Simulation summary

We ran r2SCAN+SOC on the orthorhombic Pt₅Zn₂Al(100) surface (Pbam) (13.5 Å film) and found that its near-Fermi-level density of states (DOS, window half-width ≈ 0.2 eV) is 0.450 states/eV per atom.

We ran r2SCAN+SOC on the orthorhombic AuAg₄In(100) surface (Cmmm) (8.2 Å film) (remark: doubtful) and found that its near-Fermi-level density of states (DOS, window half-width ≈ 0.2 eV) is 0.303 states/eV per atom.

We ran DFT (r2SCAN) on tetragonal Zr₂VSi₂ (P4/mbm) and found that its near-Fermi-level density of states (DOS, window half-width ≈ 0.2 eV) is 0.519 states/eV per atom.

When the monoclinic Tc₂P₃(100) surface (C2/m) (10.2 Å film) is calculated with hybrid DFT (HSE06), the near-Fermi-level density of states (DOS, window half-width ≈ 0.2 eV) is 0.355 states/eV per atom.

We ran r2SCAN+rVV10 on hexagonal magnesium silicide (Mg₂Si) (P6̄2m) and found that its near-Fermi-level density of states (DOS, window half-width ≈ 0.2 eV) is 0.192 states/eV per atom.

When the (101) surface of Cu2PSe4 (I-42m) (14.5 Å film) is calculated with optB86b-vdW, the near-Fermi-level density of states (DOS, window half-width ≈ 0.2 eV) is 0.851 states/eV per atom.

We ran DFT (PBEsol) on the tetragonal Sc₂As(100) surface (P4/nmm) (11.8 Å film) and found that its near-Fermi-level density of states (DOS, window half-width ≈ 0.2 eV) is 1.080 states/eV per atom.

We ran DFT (r2SCAN) on the cubic WCrFeAl(110) surface (F4̄3m) (6.2 Å film) and found that its near-Fermi-level density of states (DOS, window half-width ≈ 0.2 eV) is 0.542 states/eV per atom, its spin polarization ratio near the Fermi energy is 2.39 % and its largest local spin magnetic moment μ_spin is 3.149 Bohr magnetons.

We ran DFT (r2SCAN) on rhombohedral Y₂GaTe (R3̄m) and found that its near-Fermi-level density of states (DOS, window half-width ≈ 0.2 eV) is 0.402 states/eV per atom, its average Fermi velocity is 5.348 10⁵ m/s, its G_Hill is 30.18 GPa, its Young's modulus (Voigt–Reuss–Hill average) is 77.80 GPa, its elastic modulus C11 is 94.42 GPa and its elastic modulus C12 is 37.63 GPa.

We ran DFT (r2SCAN) on Nb5W4 (I4/mmm) and found that its near-Fermi-level density of states (DOS, window half-width ≈ 0.2 eV) is 0.767 states/eV per atom.

When a slab cut parallel to the (101) plane of Sc₂O (about 12 Å thick, with Ga for the outermost Sc) is calculated with DFT (r2SCAN), the near-Fermi-level density of states (DOS, window half-width ≈ 0.2 eV) is 0.585 states/eV per atom.

When the triclinic La₃Pt₃Ge(010) surface (P1̄) (10.9 Å film) is calculated with DFT (PBEsol), the near-Fermi-level density of states (DOS, window half-width ≈ 0.2 eV) is 0.797 states/eV per atom.

When the (11-20) surface of CuInSn (R-3m) (6.7 Å film) is calculated with DFT (PBEsol), the near-Fermi-level density of states (DOS, window half-width ≈ 0.2 eV) is 0.515 states/eV per atom.

We ran HISS+SOC on orthorhombic ZrPd₂Cu (Pmmn) and found that its near-Fermi-level density of states (DOS, window half-width ≈ 0.2 eV) is 0.307 states/eV per atom.

We ran BEEF-vdW on the orthorhombic Zr₂ZnC(001) surface (Cmcm) (9.1 Å film) and found that its near-Fermi-level density of states (DOS, window half-width ≈ 0.2 eV) is 0.672 states/eV per atom.

When the tetragonal PtAuSn₄(101) surface (P4/mmm) (11.4 Å film) is calculated with DFT (r2SCAN) (remark: doubtful), the near-Fermi-level density of states (DOS, window half-width ≈ 0.2 eV) is 0.433 states/eV per atom.